formula & space group & system & functional & remark & result \\
\hline
HfO$_2$(001) (monoclinic, hydroxylated, bridging OH at 7.6 nm⁻²) & - & N atom (in C11H24HfN3; bonded to 2 C and Hf, and to Hf of the surface) of reacted HfCp(NMe2)3 (turned into C11H24HfN3 (with H from the slab, on Hf and O)), coverage 0.95 × 10¹⁴ cm⁻² & r2SCAN ΔSCF on r2SCAN+rVV10 geometries & not checked against measurements; other products may be lower & core-level N 1s binding-energy shift relative to N bonded to 2 C and Hf in gaseous HfCp(NMe2)3, a mean over 3 such atoms 0.48 eV; initial-state term of the N 1s BE shift, ref. N bonded to 2 C and Hf in gaseous HfCp(NMe2)3 (average of 3 such atoms) 1.62 eV; final-state (screening) part of the N 1s shift relative to N bonded to 2 C and Hf in gaseous HfCp(NMe2)3, a mean over 3 such atoms -1.14 eV \\
(100) surface of aluminum, initially bare, with 3.1 chlorine atoms added per square nanometer & - & recoil ejection of AlCl from the surface, kick along the outward normal to the group fragment of 1 Al and 1 Cl as a whole with ligands that it shared with its neighbours, which has 6 Al-Al and 1 Cl-Al bonds to the surface and whose Al lies 3.98 Å below the highest atom, 1.27 nm² cell at 0 K, one trajectory after a recoil of 4.351 eV & r2SCAN molecular dynamics & - & force pulling the fragment of 1 Al and 1 Cl back (at 15.17 fs) 1.51 eV/Å; force pulling the fragment of 1 Al and 1 Cl back (at 31.4 fs) 1.67 eV/Å; force pulling the fragment of 1 Al and 1 Cl back (at 49.19 fs) 1.39 eV/Å; force pulling the fragment of 1 Al and 1 Cl back (at 67.57 fs) 1.13 eV/Å; force pulling the fragment of 1 Al and 1 Cl back (at 93.01 fs) 0.87 eV/Å; force pulling the fragment of 1 Al and 1 Cl back (at 120.28 fs) 0.76 eV/Å \\
bare α-quartz SiO$_2$(0001), closed by siloxane bridges & - & C atom (in C3H9Si; bonded to 3 H and Si; one of 3 alike) of the adsorbed product of the step SiMe3(NMe2) → SiMe3* + NMe2*, coverage 0.70 × 10¹⁴ cm⁻² & r2SCAN on r2SCAN+rVV10 geometries & the product may have lower forms & Bader atomic charge q(C) in the electronic ground state -0.78 e; Bader atomic charge q(C) in the core-hole final state, hole charge counted -1.41 e; Bader electrons gained by the adsorbate upon core-hole creation (overestimates the charge transfer) 0.08; spread of the C 1s initial-state shifts across like atoms (highest minus lowest) 0.09 eV \\
N on O's site with added H near the interface of amorphous Al2O3 on amorphous InGaZn4O7 & - & 2.2 Å into the amorphous InGaZn4O7 from interface 1 & TASK & one site in one model; shallow levels aren't counted; the passivant doesn't stay bonded at the defect; includes a wider rearrangement of the stack; a more oxidized form may be more stable; its depth differs with its charge & lowest-formation-energy charge state with the Fermi level at the valence band edge of amorphous InGaZn$_4$O$_7$ 6 e; stable charge q with the Fermi energy at the amorphous InGaZn$_4$O$_7$ conduction-band edge 0.00 e \\
β-gallium oxide & - & In incorporated on the Ga sublattice complexed with Ca incorporated on the Ga sublattice (In$_{\mathrm{Ga}}$–Ca$_{\mathrm{Ga}}$), charge 0, spin 1/2, on the Ga site with 6 O at a mean 2.00 Å and the Ga site with 6 O at a mean 2.00 Å, about C1 symmetry, nucleus: Ga with 4 O at 1.81 to 1.90 Å, 1.9 Å from the atom with the most spin & DD-PBE0 on HSE06 geometries & the isotropic part lacks core polarization & Fermi contact term for ⁶⁹Ga -74.3 MHz; ⁶⁹Ga anisotropic hyperfine parameter b (A∥ = a + 2b) 2.02 MHz \\
m-zirconia & - & Ti incorporated on the Zr sublattice complexed with N incorporated on the O sublattice (Ti$_{\mathrm{Zr}}$–N$_{\mathrm{O}}$), charge +4, at a 3-fold site of O, C1 symmetry, local vibrational mode: the 2nd highest of 2, an asymmetric O-N-O stretch & PBEsol at r2SCAN's lattice & its lab check passed, but had no case like this & harmonic vibrational wavenumber 918 1/cm \\
SiH$_3$CH$_3$ on CO-precovered (9.7 nm⁻²) Si-terminated tetragonal MoSi$_2$(112) & - & slab cell with a surface area of 1.24 nm² & r2SCAN+rVV10//rev-vdW-DF2 & the same calculation in rev-vdW-DF2 missed its lab check on clean surfaces; the surface itself rearranges; the layer rearranges into a lower form than its reference; an adsorbed state may be short-lived; the layer has a lower arrangement that the search missed; may include a further rebuilding of the surface & chemisorption or physisorption energy (negative if bound) -0.54 eV; change in E$_{ads}$ with respect to the pristine surface (positive = less strongly bound) -0.22 eV \\
α-alumina & - & F incorporated on the O sublattice (F$_{\mathrm{O}}$), M$_{tot}$ = 0 μ_B at q = +1, M$_{tot}$ = 1 μ_B at q = 0 & r2SCAN + one-dimensional multiphonon theory with HSE06 coupling & one charge is never the lowest (negative U); one charge would lose its carrier to a band; from an extrapolated curve; other routes probably dominate; such values missed their lab check badly, and real capture can be far faster & direct nonradiative multiphonon electron capture cross section at room temperature, initial charge state +1 1.9e-21 cm² \\
GeTe & R3m & polar rhombohedral structure, in uniaxial strain normal to (11-20), lateral lattice held & r2SCAN meta-GGA & past the first instability in r2SCAN & elastic strain energy per atom under a tensile strain of 24% 266.2 meV atom⁻¹; elastic strain energy per atom under a tensile strain of 27% 313.4 meV atom⁻¹; elastic strain energy per atom under a tensile strain of 30% 359.5 meV atom⁻¹ \\
4H-SiC (0001) surface with the remaining sites H-covered & - & reaction GeH4(g) → GeH3* + H* (dissociative adsorption) at two neighbouring top atoms (bare Si and bare Si), in-plane supercell area 0.98 nm² & ωB97M-V//r2SCAN+rVV10 & not checked against measurements; its electronic state is in doubt & energy of the product at the best site found, relative to the separated reactants -3.66 eV \\
reaction Rh(CO)* → Rh* + CO* on Si-terminated MnP-type RhSi(011) (axes b < a < c) precovered with 15.2 Si per nm² & - & slab cell with a surface area of 1.58 nm² & RPBE//rev-vdW-DF2 & the surface itself rearranges; the top lies below the separated reactants or products & forward activation barrier from the adsorbed reactant 1.03 eV; reverse reaction barrier with respect to separately adsorbed products -0.38 eV \\
low-density amorphous InGaZnO$_4$ (5.24 g/cm³) & - & O atom (bonded to 2 In, 1 Ga and 1 Zn; 2.67 Å from the defect) at an O vacancy with one H 2.6 Å away (charge -1; as H on metal; the missing O was bonded to 2 In and 2 Zn; the metals nearest to the vacant site are In at 1.6 Å, In at 2.0 Å, Zn at 2.2 Å, Zn at 2.3 Å and Ga at 3.4 Å) & LAK on r2SCAN geometries & such values missed their lab check; a learned potential made the glass; metals trap two of the electrons, and in HSE06 such forms are almost never as stable as charge +1 & nuclear quadrupole coupling constant C_Q of ¹⁷O 2.78 MHz \\
non-crystalline In–Ga–Zn oxide with [In]:[Ga]:[Zn] = 3:1:1 & - & O atom (neighbours In at 2.07 Å (which has 5 O), In at 2.10 Å (6 O), In at 2.10 Å (5 O)), defect-free, melt-quenched sample 5, broadened by 1 eV, energy scale aligned to the experimental peak of ZnO & LAK with a full core hole on r2SCAN geometries & not checked against measurements; a learned potential made the glass & maximum cross-section σ$_{max}$ of the 1st of 5 O K-edge absorption peaks 0.76 Mb; O K-edge absorption cross section at the 2nd of 5 peaks 0.71 Mb; O K-edge XANES peak cross-section (peak 3 of 5) 0.66 Mb; O K-edge NEXAFS peak height (absolute cross section, 4th of 5 peaks) 0.40 Mb; O K-edge NEXAFS peak height (absolute cross section, 5th of 5 peaks) 0.38 Mb \\
β-Si3N4(0001) with 6.0 OH and 6.0 NH per nm², after adsorbing 4.0 HF per nm² & - & 1.50 nm² cell & HSE06//r2SCAN+rVV10 & a rebuilt layer, which a real surface needn't reach; the starting surface has a lower form & E$_{VBM}$ − E$_{vac}$ for the upper half of the slab -6.67 eV; E$_{LUMO}$ − E$_{vac}$ for the upper half of the slab -1.00 eV \\
amorphous oxide of In and Ga in the atomic ratio 1:2 & - & O atom (bonded to 3 In and 1 Ga; 2.78 Å from the defect) at an O vacancy holding one H (charge -1; as H on metal; the missing O was bonded to 1 In and 2 Ga; nearest metals Ga at 1.5 Å, In at 1.6 Å, Ga at 2.3 Å, Ga at 3.3 Å and In at 3.4 Å) & LAK on r2SCAN geometries & such values missed their lab check; a learned potential made the glass; metals trap two of the electrons, and in HSE06 such forms are almost never as stable as charge +1 & nuclear quadrupole coupling constant C_Q of ¹⁷O 1.81 MHz \\
reaction HfH(cyclo[CCHCHCHCH])Cp(NH)Cl* → HfH(cyclo[CCHCHCHCH])CpCl* + NH* on Hf/N-terminated HfN(100) & - & - & rev-vdW-DF2 & this method puts whole depositions too far uphill & reaction energy for separately adsorbed reactants and products 1.38 eV \\
the reaction TaH2Cp2* → TaHCp2* + H* on N-terminated ε-TaN(10-11) & - & - & RPBE//rev-vdW-DF2 & this method puts whole depositions too far uphill; an adsorbate's ring lies on the surface, and has nearly left its metal & reaction energy for separately adsorbed reactants and products -0.59 eV \\
Ru(cyclo[C(CH$_2$CH$_2$)CHCHCHCHCH]) on O-precovered Ru(10$\bar{1}$5) (13.3 O atoms/nm²) & - & slab cell with a surface area of 1.35 nm² & RPBE//rev-vdW-DF2 & the same calculation in rev-vdW-DF2 missed its lab check on clean surfaces; the layer rearranges into a higher form than its reference, and a lower one may exist; the search may have missed a lower arrangement of the layer & formation energy w.r.t. Ru(s) + CH$_4$(g) + H$_2$(g) 10.14 eV; change in E$_{ads}$ with respect to the pristine surface (positive = less strongly bound) 2.04 eV \\
anatase (titanium dioxide) & - & Cr incorporated on the Ti sublattice (Cr$_{\mathrm{Ti}}$), charge +2, spin 1, about Cs symmetry, nucleus: Cr with 6 O at 1.62 to 2.06 Å, part of the defect and with the most spin & DD-PBE0 on HSE06 geometries & transition-metal guests' couplings missed their lab check; a lower, rearranged state exists; the ground state is unsure; the orbital term is left out, and may be large & ⁵³Cr isotropic HFCC a$_{iso}$ 16.5 MHz; b(⁵³Cr) (hyperfine convention A∥ = a$_{iso}$ + 2b) 13.9 MHz \\
the reaction acac* + CH3CH2OH* → Hacac* + CH3CH2O* on Cu(111) & - & Hacac: acetylacetone (enol), acac: acetylacetonate & rev-vdW-DF2 & - & transition-state O–H bond length for the bond being broken 1.38 Å; O···H distance in the TS geometry (bond making) 1.10 Å; transition-state imaginary-mode wavenumber with immobile slab atoms, sign dropped 175 1/cm; net charge on the adsorbate at the saddle point (Bader partitioning) -0.65 e; zero-point energy correction to the forward activation energy -0.07 eV \\
HCOOH* → CHOH* + O* on Mo(110) precovered with 1.8 CH$_2$CHCHCH$_2$/nm² & - & slab cell with a surface area of 1.12 nm² & RPBE//rev-vdW-DF2 & the layer has a lower arrangement that the search missed; the barrier may be too high, as the path starts above the reactants' lowest state & forward activation barrier from the adsorbed reactant 0.26 eV; reverse reaction barrier with respect to separately adsorbed products 1.55 eV; difference in gas-referenced transition-state energy between the covered and clean surfaces (covered − clean) 0.01 eV \\
germanium & Fd$\bar{3}$m, No. 227 & Sb on Ge's site at the 90° Shockley partial, Burgers vector 1/6⟨112⟩, line along ⟨110⟩, glide plane (111), core structure: glide set, with the single-period reconstruction, one defect per 16.1 Å of line & HSE06 on r2SCAN geometries & the same calculation in r2SCAN missed its lab check in Si; an electronic state is unsure & defect–dislocation binding energy at midgap E$_F$, q = -1 at the core and q = +1 in the bulk, positive for attraction 0.33 eV; E$_b$ to the dislocation (q = +1, E$_b$ > 0 attractive) 0.19 eV \\
gallium antimonide & - & Ga on the Sb site complexed with Be incorporated on the Ga sublattice (Ga$_{\mathrm{Sb}}$–Be$_{\mathrm{Ga}}$), charge -1, C3v symmetry, atom: the defect's Be, with 3 Sb as neighbours & r2SCAN meta-GGA & - & on-site force constant along the stiffest axis (all other atoms fixed) 8.16 eV/Å²; intermediate principal value of the onsite force-constant tensor Φ$_{ii}$ (all other atoms clamped) 8.16 eV/Å²; self-force constant along the softest principal axis with the rest of the lattice frozen 1.98 eV/Å² \\
C on Ga's site with added H near the interface of Al2O3 on GaN(0001) & - & 5.9 Å inside GaN from interface 1, Al$_2$O$_3$/GaN on the (0001) Ga face & r2SCAN meta-GGA & one site in one model; the passivant doesn't stay bonded at the defect; not checked against measurements & binding energy with respect to atomic H (positive = exothermic binding), q = +2 → +2 4.36 eV; binding energy with respect to atomic H (positive = exothermic binding), q = +1 → +1 2.51 eV; energy cost of removing the bound H as a free atom with the Fermi energy at the valence band edge E$_v$ of GaN 4.12 eV; binding energy relative to an isolated H atom with the Fermi level at midgap of GaN (positive = bound) 2.94 eV \\